Computed values

LiAlF4 (P21/c), element: F
functional: DFT-r2SCAN
mean F 1s binding energy with a core hole, less its reference crystal's: 1.01 eV
mean screening shift of the F 1s core level: 0.17 eV